First-principles data

| crystal | symmetry | system | method | remark | result | experiment |
|---|---|---|---|---|---|---|
| Pd$_2$Ag$_2$Al | I4/mmm, no. 139 | neutral V$_{Ag}$ center, 25-atom cell, from the pure elements | HSE | doubtful: it includes the strain energy of another functional's geometry | E$_{form}$ 0.94 eV | - |
| Zr3Ta2Ge3 | P63/mcm | Mn substituting for Zr, 1 in 12 | HSE | - | ΔE$_{sub}$ 1.52 eV | - |
| Cs2US4 | I4/mmm | Ta substituting for U, 1 in 5 | MS-B86bl | doubtful: the moment doesn't fit the electron count, so bands are partly filled on this k-mesh | net spin magnetization integrated over the cell 0.515 μ_B; max. atomic spin moment m$_s$ 0.035 μ_B | - |
| Ag$_5$Al$_6$ | C2/m, no. 12 | (100) facet, 9.3 Å film | MS0 | - | workfunction 4.14 eV | - |
| Ga$_3$B$_5$N$_4$As$_4$ | Cm, no. 8 | neutral As$_{Ga}$ center (next to 2 N), 32-atom cell | HSE12s | - | average DOS within approximately ±0.4 eV of the Fermi level 0.070 states/eV per atom | - |
| Zr8Si | I4/mmm | - | HSE | - | theoretical band-gap energy 0.00 eV | - |
| Ca$_8$PtIn$_2$ | P-1, no. 2 | Ag$_{In}$ center, 1 in 6 | PET-OMat-S (machine-learned potential) | - | ΔE$_{sub}$ 0.66 eV | - |
| CdCl2-type nickel dioxide | - | ultrathin sheet, 4 layers | HSE12 | - | EA 6.80 eV | - |
| HfZr$_3$SeTe$_7$ | Pm, no. 6 | neutral V$_{Te}$ center (site 4 of 7), 24-atom cell | SCAN+rVV10 | - | average DOS within approximately ±0.4 eV of the Fermi level 0.400 states/eV per atom | - |
| In$_6$PAs$_3$Sb$_2$ | P-4m2, no. 115 | Pb$_{In}$ center (next to 4 As), 1 in 12 | r²SCAN | - | unit cell dimension a 4.431 Å; length of lattice vector c 18.79 Å; average distance from the dopant site to its 4 nearest neighbors 2.808 Å; relative variation of the volume per atom 1.918 % | - |
| CoC4N2H4Cl2 | Cmmm | sheet, 3 layers | r²SCAN | - | net magnetic moment μ 0.23 μ_B/atom | - |
| Cu$_2$CdSnSTe$_3$ | Cm, no. 8 | Bi$_{Te}$ center (site 2 of 2), 1 in 12 | r2SCAN+rVV10 | - | ΔE$_{sub}$ 1.33 eV | - |
| Cs$_2$Cu$_2$CrTe$_4$ | C2/m, no. 12 | - | GGA-PBEsol | - | volume per atom 28.8 Å³/atom | - |
| AgAl | P4/mmm, no. 123 | (100) facet, 12.8 Å film | HSE | - | average DOS within approximately ±0.2 eV of the Fermi level 0.314 states/eV per atom | - |
| cadmium silicon phosphide | I-42d, no. 122 | - | PET-OMAD-S (machine-learned potential) | - | E$_f$ -0.21 eV per atom | formation enthalpy -0.2819 eV/atom |
| RbMgBi | P4/nmm, no. 129 | (100) facet, 12.4 Å film | revTPSS | - | valence band maximum below the vacuum level 3.32 eV | - |